{"formula": "amorphous InGaZnO4 of low density (5.53 g/cm³)", "case": "In atom (bonded to 6 O at 2.06 to 2.37 Å), defect-free, quenched sample 3", "xc": "HSE06 on r²SCAN geometries", "remark": "such values missed their lab check, which had only other elements; a learned potential made the glass", "¹¹⁵In C_Q [MHz]": 149}